When P incorporated on the Se sublattice (site 3 of 3) in Sb$_4$Se$_3$ [C2/m] (1 in 18) is calculated with vdW-DF2 (remark: doubtful: it includes the strain energy of another functional's geometry), the substitution energy E$_{sub}$ is 1.02 eV. We ran r2SCANh on N incorporated on the O sublattice (site 1 of 8) in Al$_{10}$MgO$_{16}$ [R3m] (1 in 16) and found that its theoretical widest DOS gap near the Fermi level E$_F$ is 4.115 eV, its theoretical energy separation between the highest filled and lowest empty states is 1.796 eV, its total spin magnetic moment of the cell is 1 Bohr magnetons and its largest local magnetic moment (spin contribution) is 0.515 Bohr magnetons. We ran HISS on a slab cut parallel to the (100) plane of Al$_3$YO$_6$ (about 10 Å thick (on the ordered crystal's own axes), with Sc for the outermost Al) and found that its E$_{vac}$ − E$_{CBM}$ is 0.98 eV. When Ta4Nb3WIr2 [Amm2] is calculated with r²SCAN, the cell volume per atom is 17.0 Å3/atom. We ran WC on Ga substituting for Al in Ba2Pd6AlAs [R-3m] (1 in 4) (remark: doubtful: it includes the strain energy of another functional's geometry) and found that its substitution energy E$_{sub}$ is 0.19 eV. When As incorporated on the Sb sublattice (4-fold site) in Cu$_4$PdSr$_2$Sb$_3$ [C222] (1 in 9) is calculated with LDA (remark: doubtful: it includes the strain energy of another functional's geometry), the substitution energy E$_{sub}$ is -0.15 eV. When PbCs$_2$Ge$_2$Te$_4$ [C2/m] is calculated with HSE06, the D$_{calc}$ is 5.486 g/cc, the average distance from each atom to its closest neighbor is 3.032 Å, the cell length a is 18.55 Å, the lattice parameter b is 4.308 Å, the c-axis length is 9.576 Å and the lattice angle β of the conventional cell is 116.8 °. We ran r²SCAN on Br incorporated on the Cl sublattice (5-fold site) in CuFrCl$_3$ [C2/c] (1 in 18) and found that its theoretical widest DOS gap near the Fermi level E$_F$ is 3.398 eV and its theoretical energy separation between the highest filled and lowest empty states is 0.894 eV. When HgZn4STe4 [F222] is calculated with HSE06, the E$_{onset}$ (α = 10 μm⁻¹) is 2.357 eV, the R at 589 nm is 27.48 %, the n at 589 nm is 3.168, the optical extinction coefficient at a wavelength of 589 nm is 0.322, the n at 193 nm is 1.972 and the optical extinction coefficient at a wavelength of 193 nm is 2.211. When a neutral vacant Ge site (site 2 of 2) in Si$_3$CGe$_2$ [C222$_1$] (24-atom cell) is calculated with HSE06, the theoretical widest DOS gap near the Fermi level E$_F$ is 0.294 eV and the theoretical energy separation between the highest filled and lowest empty states is 0.294 eV. When a slab cut parallel to the (110) plane of PdFe$_2$Ti$_3$ (about 8 Å thick (on the ordered crystal's own axes)) is calculated with HSE06, the theoretical E$_g$ is 0.00 eV. We ran HSE06 on neutral H in an interstitial position in Ag$_5$MgSr [I$\bar{4}$m2] (28-atom cell) and found that its DOS within ~0.4 eV of E$_F$ is 0.302 states/eV per atom. When Zn substituting for In in TiVInC [P-3m1] (1 in 8) is calculated with r²SCAN, the substitution energy E$_{sub}$ is 0.19 eV. We ran r²SCAN on I incorporated on the Se sublattice (site 3 of 4) in WNbS$_2$Se$_2$ [P3m1] (1 in 16) (remark: doubtful: the cells may differ in a second way, such as a distortion that only some of them made, so their differences needn't come from the stated change) and found that its DOS within ~0.4 eV of E$_F$ is 0.316 states/eV per atom. We ran N12 on the (11$\bar{2}$0) face of ZnHg$_3$Te$_4$ [R3m] (4.5 Å film) (remark: doubtful: it includes the strain energy of another functional's geometry) and found that its surface energy is 0.05 J/m². When a neutral As-on-Rh antisite defect (12-fold site) in Rh$_6$SrSiAs$_3$ [P$\bar{6}$m2] (33-atom cell, from the pure elements) is calculated with r²SCAN, the E$_f$ is 2.46 eV.